Calculated properties

compound & case & functional & remark & result \\
\hline
dimerized Si(100)-(2×1), θ(H) = 1 ML, one H on every dimer atom & reaction Si-H* + Si2Cl6 → Si-Si(SiCl3)Cl2* + HCl (ligand exchange on a hydrogen-ended surface; SiCl3 = trichlorosilyl), 1.18 nm² cell & transition-state theory on ωB97M-V//r²SCAN+rVV10 & not checked against measurements & log10 of the reaction rate per free site in s⁻¹ from the gas at 1 Torr and 100 °C -19.2; log10 of the reaction rate per free site in s⁻¹ from the gas at 1 Torr and 200 °C -14.9; log10 of the reaction rate per free site in s⁻¹ from the gas at 1 Torr and 300 °C -12.2; log10 of the reaction rate per free site in s⁻¹ from the gas at 1 Torr and 400 °C -10.2; log10 of the surface reaction rate constant in s⁻¹, starting from the adsorbed state, at 100 °C -14.5; log10 of the surface reaction rate constant in s⁻¹, starting from the adsorbed state, at 200 °C -8.7 \\
α-cristobalite SiO2(101) with 4.9 single silanols per nm² & etch step (*O)GeF3 + HCl(g) → *OH + GeClF3(g) (HCl breaking the last Ge-O back bond; once the site has reacted with 2 HF; Ge in place of the reacting Si atom; the site also has a dative bond to *OH), 1.63 nm² cell & transition-state theory on HSE06-D3(BJ)//r²SCAN+rVV10 & r2SCAN+rVV10 missed its lab check on barriers & log10 of the reaction rate per free site in s⁻¹ from the gas phase at 1 Torr and 25 °C -8.6; log10 of the reaction rate per free site in s⁻¹ from the gas phase at 1 Torr and 250 °C -3.9; log10 of the reaction rate per free site in s⁻¹ from the gas phase at 1 Torr and 600 °C -1.2; log10 k (k in s⁻¹, reaction from the adsorbed state, 25 °C) -5.2; log10 k (k in s⁻¹, reaction from the adsorbed state, 250 °C) 2.2; log10 k (k in s⁻¹, reaction from the adsorbed state, 600 °C) 6.1 \\
H-terminated Si$_{0.25}$Ge$_{0.75}$(001)-(2×1) apart from the reaction site, pseudomorphically strained to Si (−3.0%) & reaction SiHCl3(g) → SiHCl2* + Cl* (dissociative adsorption) at the two atoms of one dimer (bare Si and bare Si), 2.36 nm² cell & transition-state theory on HSE06-D3(BJ)//r²SCAN+rVV10 with a ωB97M-V cluster correction & r2SCAN+rVV10 missed its lab check on barriers; a barrierless path may exist; one random arrangement of the alloy & log10 of the reaction rate per free site in s⁻¹ from the gas at 1 Torr and 300 °C 2.8; log10 of the reaction rate per free site in s⁻¹ from the gas at 1 Torr and 400 °C 2.6; log10 of the reaction rate per free site in s⁻¹ from the gas at 1 Torr and 500 °C 2.4; log10 of the surface reaction rate constant in s⁻¹, starting from the adsorbed state, at 300 °C 9.4; log10 of the surface reaction rate constant in s⁻¹, starting from the adsorbed state, at 400 °C 9.8; log10 of the surface reaction rate constant in s⁻¹, starting from the adsorbed state, at 500 °C 10.0 \\
β-Si$_3$N$_4$ (0001) surface with NH$_2$ and NH densities of 6.0 and 6.0 nm⁻², respectively & reaction N-MoF5* + NH3 → N-MoF4(NH2)* + HF (co-reactant's ligand exchange; following N-H* + MoF6 → N-MoF5* + HF; the grafted Mo is bonded to one N of the surface; one surface proton has also moved), 1.50 nm² cell & transition-state theory on HSE06-D3(BJ)//r²SCAN+rVV10 & r2SCAN+rVV10 missed its lab check on barriers; the products lie above the transition state; the saddle may be that of another motion & log10 of the reaction rate per free site in s⁻¹ from the gas at 1 Torr and 100 °C -2.9; log10 of the reaction rate per free site in s⁻¹ from the gas at 1 Torr and 200 °C -2.2; log10 of the reaction rate per free site in s⁻¹ from the gas at 1 Torr and 300 °C -1.7; log10 of the reaction rate per free site in s⁻¹ from the gas at 1 Torr and 400 °C -1.3; log10 of the surface reaction rate constant in s⁻¹, starting from the adsorbed state, at 100 °C 1.6; log10 of the surface reaction rate constant in s⁻¹, starting from the adsorbed state, at 200 °C 3.5 \\
Si0.5Ge0.5(100)-(2×1), with one Cl on each dimer atom & etch step (*Ge)(*Si)(*SiCl)GeCl + HCl(g) → (*Ge)(*SiCl)GeCl2 + *SiH (HCl breaking the Ge-Si back bond), at the Ge that starts bonded to Cl at 2.16, Si at 2.41, Si at 2.47 and Ge at 2.44 Å, whose 2.41 Å bond breaks, 1.22 nm² cell & transition-state theory on RPBE//r²SCAN+rVV10 & r2SCAN+rVV10 missed its lab check on barriers; a higher saddle may lie on the way; a lower path may exist; one random arrangement of the alloy; other bonds change too & log10 of the reaction rate per free site in s⁻¹ from the gas phase at 1 Torr and 25 °C -37.5; log10 of the reaction rate per free site in s⁻¹ from the gas phase at 1 Torr and 250 °C -20.3; log10 of the reaction rate per free site in s⁻¹ from the gas phase at 1 Torr and 600 °C -11.0 \\
Ge(111), with one Cl on each top Ge atom & etch step (*Ge)3GeCl + H2O(g) → (*Ge)2GeCl(OH) + *GeH (H2O breaking the Ge-Ge back bond), 1.25 nm² cell & transition-state theory on RPBE//r²SCAN+rVV10 & r2SCAN+rVV10 missed its lab check on barriers & log10 of the reaction rate per free site in s⁻¹ from the gas phase at 1 Torr and 25 °C -44.5; log10 of the reaction rate per free site in s⁻¹ from the gas phase at 1 Torr and 250 °C -24.6; log10 of the reaction rate per free site in s⁻¹ from the gas phase at 1 Torr and 600 °C -13.8 \\
otherwise H-covered (0001) surface of 4H-SiC & reaction SiCl2(g) + CH3* → CH2(SiHCl2)* (insertion in a surface bond) at a surface Si atom, a neighbouring Si bears H, 0.98 nm² cell & transition-state theory on r²SCAN+rVV10 & not checked against measurements & log10 of the reaction rate per free site in s⁻¹ from the gas at 1 Torr and 1100 °C -3.8; log10 of the reaction rate per free site in s⁻¹ from the gas at 1 Torr and 1350 °C -2.8; log10 of the reaction rate per free site in s⁻¹ from the gas at 1 Torr and 1600 °C -2.1 \\